Task: estimate the r²SCAN result for Pt₃Pd₄Mo (Pmmn).
Answer: states at Fermi level with spin-orbit coupling 0.90 per eV per atom

Q: What does r²SCAN give for Hf4AuGeC2 (P-6m2)?
A: The states at Fermi level with spin-orbit coupling is 0.40 per eV per atom.

Task: estimate the r²SCAN result for UAu2 (P6/mmm).
Answer: states at Fermi level with spin-orbit coupling 0.45 per eV per atom

Task: estimate the r²SCAN+rVV10 result for GaBa₆I₅ (C2/m).
Answer: states at Fermi level with spin-orbit coupling 0.42 per eV per atom

Task: estimate the r²SCAN result for Co₆Nb₂Ta₅ (R3̄m).
Answer: states at Fermi level with spin-orbit coupling 0.90 per eV per atom and cohesive energy with spin-orbit coupling 6.15 eV/atom

Task: estimate the r²SCAN result for ordered Ta₀.₅Nb₀.₅NiB (Amm2).
Answer: states at Fermi level with spin-orbit coupling 0.37 per eV per atom and cohesive energy with spin-orbit coupling 6.51 eV/atom

Task: estimate the r²SCAN result for Sn₂NiLa₅ (Pbam).
Answer: states at Fermi level with spin-orbit coupling 0.68 per eV per atom

Task: estimate the r²SCAN+rVV10 result for LaRhSb (P63/mmc).
Answer: states at Fermi level with spin-orbit coupling 1.12 per eV per atom

Q: What does r²SCAN give for Ti3Fe2Sn3 (P-62m)?
A: The states at Fermi level with spin-orbit coupling is 0.35 per eV per atom.

Task: estimate the r²SCAN result for Pt₂IrRh (P4mm).
Answer: states at Fermi level with spin-orbit coupling 1.18 per eV per atom and cohesive energy with spin-orbit coupling 5.50 eV/atom

Task: estimate the r²SCAN+rVV10 result for Ba₄SbTe₂ (I4₁/amd).
Answer: states at Fermi level with spin-orbit coupling 0.25 per eV per atom

Q: What does r²SCAN+rVV10 give for ordered HgSe₀.₅S₀.₅ (P4̄m2)?
A: The states at Fermi level with spin-orbit coupling is 0.00 per eV per atom.

Q: What does r²SCAN+rVV10 give for Sc3ZrBi4 (Cmmm)?
A: The states at Fermi level with spin-orbit coupling is 0.42 per eV per atom.

Task: estimate the r²SCAN result for Ga4Sn (I4/mmm).
Answer: states at Fermi level with spin-orbit coupling 0.37 per eV per atom

Q: What does r²SCAN give for SnHf₄C₃ (P6₃/mmc)?
A: The states at Fermi level with spin-orbit coupling is 0.26 per eV per atom.

Q: What does r²SCAN+rVV10 give for Sr4GaSb4 (P42/nmc)?
A: The states at Fermi level with spin-orbit coupling is 0.42 per eV per atom.